DFT results

* VCuNi (P-6m2), on the lattice of VPtNi: DFT-r2SCAN mean distance to the nearest neighbour 2.462 Å, mean distance from the Cu site to its 14 nearest neighbours 2.705 Å
* CdZnIn4O8 (cadmium zinc indium oxide) (R3m), (0001) in-plane biaxial strain of +1.6%, no out-of-plane cell relaxation: DFT-HSE06 mean distance to the nearest neighbour 2.134 Å, shortest distance from In to its first shell of neighbours 2.113 Å, longest distance from In to its first shell of neighbours 2.245 Å
* Sc2AuZnSi2 (scandium gold zinc silicide) (P-6m2), constrained to the La2AuZnSi2 lattice: DFT-PBEsol mean distance to the nearest neighbour 2.699 Å, mean distance from the Sc site to its 12 nearest neighbours 3.260 Å
* intermetallic Mg3Sc3Zn2Al (P-62m), constrained to the Mg3Y3Zn2Al lattice: DFT-r2SCAN mean distance to the nearest neighbour 2.934 Å, mean distance from the Sc site to its 11 nearest neighbours 3.250 Å
* intermetallic TaAu3 (P63/mmc), constrained to the TaRh3 lattice: DFT-r2SCAN mean distance to the nearest neighbour 2.709 Å, mean distance from the Au site to its 12 nearest neighbours 2.734 Å
* TaZrC2 (tantalum zirconium carbide) (Pmmn), constrained to the TaNbC2 lattice: DFT-r2SCAN mean distance to the nearest neighbour 2.203 Å, mean distance from the Zr site to its 6 nearest neighbours 2.267 Å
* Ba2Sn3O8 (barium tin oxide) (C2/m), (001) in-plane biaxial strain of +1.5%, no out-of-plane cell relaxation: DFT-HSE06 mean distance to the nearest neighbour 2.146 Å, shortest distance from Sn to its first shell of neighbours 2.050 Å, longest distance from Sn to its first shell of neighbours 2.221 Å
* La2RuGe (Amm2): DFT-PBEsol (remark: doubtful) mean distance to the nearest neighbour 2.652 Å, lattice constant a 4.197 Å, lattice constant c 10.15 Å
* RbNbO3 (rubidium niobate) (R3m), constrained to the KNbO3 lattice: DFT-HSE06 mean distance to the nearest neighbour 2.053 Å, mean distance from the Rb site to its 12 nearest neighbours 2.842 Å
* GeSb2Te4 (GST124) (R3m), (0001) in-plane biaxial strain of +2%, no out-of-plane cell relaxation: r²SCAN+rVV10 mean distance to the nearest neighbour 2.987 Å, shortest distance from Sb to its first shell of neighbours 3.005 Å, longest distance from Sb to its first shell of neighbours 3.195 Å
* SrBi2O4 (strontium bismuth oxide) (C2/m), uniaxial [001] strain of +2%, laterally clamped: r²SCAN+D3(BJ) mean distance to the nearest neighbour 2.128 Å, shortest distance from Bi to its first shell of neighbours 2.009 Å, longest distance from Bi to its first shell of neighbours 2.277 Å
* intermetallic Sc2CoIn (P4/mmm), (100) in-plane biaxial strain of -1.5%, no out-of-plane cell relaxation: DFT-r2SCAN mean distance to the nearest neighbour 2.819 Å, shortest distance from Sc to its first shell of neighbours 2.740 Å, longest distance from Sc to its first shell of neighbours 3.278 Å
* GaRhF6 (gallium rhodium fluoride) (R-3), constrained to the InRhF6 lattice: DFT-r2SCAN mean distance to the nearest neighbour 1.925 Å, mean distance from the Ga site to its 6 nearest neighbours 1.914 Å
* InGeTe2 (R-3m), (0001) in-plane biaxial strain of +3%, no out-of-plane cell relaxation: DFT-PBEsol mean distance to the nearest neighbour 3.047 Å, shortest distance from Te to its first shell of neighbours 3.017 Å, longest distance from Te to its first shell of neighbours 3.135 Å
* LiBeP (lithium beryllium phosphide) (P4/nmm), uniaxial [001] strain of +1.5%, laterally clamped: DFT-PBEsol mean distance to the nearest neighbour 2.347 Å, shortest distance from P to its first shell of neighbours 2.221 Å, longest distance from P to its first shell of neighbours 2.221 Å
* BaCu2P4 (barium copper phosphide) (Fddd), constrained to the BaAu2P4 lattice: DFT-HSE06 mean distance to the nearest neighbour 2.404 Å, mean distance from the Cu site to its 2 nearest neighbours 2.286 Å
* AgGaS2 (silver thiogallate) (Cc), constrained to the AuGaS2 lattice: DFT-r2SCAN mean distance to the nearest neighbour 2.373 Å, mean distance from the Ag site to its 2 nearest neighbours 2.600 Å
* KInO2 (P63/mmc), +2% biaxial strain in the (11-20) plane, other dimensions held: DFT-r2SCAN mean distance to the nearest neighbour 2.361 Å, shortest distance from K to its first shell of neighbours 2.757 Å, longest distance from K to its first shell of neighbours 2.770 Å
* BaTiS3 (barium titanium sulfide) (R-3c), constrained to the BaHfS3 lattice: DFT-HSE06 mean distance to the nearest neighbour 2.657 Å, mean distance from the Ti site to its 6 nearest neighbours 2.502 Å
* Cs2ThAu2Te4 (cesium thorium gold telluride) (C2/m): DFT-PBEsol mean distance to the nearest neighbour 2.997 Å, lattice constant b 4.587 Å
* intermetallic W2CrFe (Fm-3m), constrained to the Ta2CrFe lattice: DFT-r2SCAN mean distance to the nearest neighbour 2.644 Å, mean distance from the W site to its 8 nearest neighbours 2.644 Å
* PtIn2 (Fm-3m), +3% shear strain between [110] and [001]: DFT-r2SCAN mean distance to the nearest neighbour 2.758 Å, shortest distance from Pt to its first shell of neighbours 2.758 Å, longest distance from Pt to its first shell of neighbours 2.793 Å
* InGaSSe (P63mc), [1-100], [0001] shear strain component = +2.25%: HSE06+D3 mean distance to the nearest neighbour 2.491 Å, shortest distance from Se to its first shell of neighbours 2.587 Å, longest distance from Se to its first shell of neighbours 2.588 Å
* Ga3AlBP5 (Imm2), constrained to the Ga3AlBAs5 lattice: DFT-r2SCAN mean distance to the nearest neighbour 2.366 Å, mean distance from the P site to its 4 nearest neighbours 2.387 Å
* VNbAs2P2 (Cm), constrained to the TaNbAs2P2 lattice: DFT-r2SCAN mean distance to the nearest neighbour 2.530 Å, mean distance from the V site to its 11 nearest neighbours 2.782 Å
* HgSc2SeTe3 (P1), constrained to the HgAl2SeTe3 lattice: DFT-HSE06 mean distance to the nearest neighbour 2.648 Å, mean distance from the Sc site to its 4 nearest neighbours 2.700 Å
* LuTaO4 (lutetium tantalate) (Cmcm), constrained to the LuVO4 lattice: DFT-r2SCAN mean distance to the nearest neighbour 1.888 Å, mean distance from the Ta site to its 4 nearest neighbours 1.840 Å
* Sr6Ca2N4Se (R3m), (0001) in-plane biaxial strain of +1.6%, no out-of-plane cell relaxation: DFT-HSE06 mean distance to the nearest neighbour 2.592 Å, shortest distance from Ca to its first shell of neighbours 2.496 Å, longest distance from Ca to its first shell of neighbours 2.714 Å
* PtS2 (platinum(IV) sulfide) (P63mc), constrained to the SnS2 lattice: r²SCAN+D3(BJ) mean distance to the nearest neighbour 2.419 Å, mean distance from the Pt site to its 6 nearest neighbours 2.419 Å
* Mg2AlGa3O8 (magnesium aluminum gallium oxide) (R-3m), [11-20], [1-100] shear strain component = +3%: DFT-r2SCAN mean distance to the nearest neighbour 1.948 Å, shortest distance from Al to its first shell of neighbours 1.930 Å, longest distance from Al to its first shell of neighbours 1.937 Å
* intermetallic Cu2Al3 (P-3m1), constrained to the Ru2Al3 lattice: DFT-r2SCAN mean distance to the nearest neighbour 2.490 Å, mean distance from the Cu site to its 11 nearest neighbours 2.655 Å
* GaAlNAs (R3m), constrained to the GaAlNP lattice: DFT-r2SCAN mean distance to the nearest neighbour 2.035 Å, mean distance from the As site to its 4 nearest neighbours 2.306 Å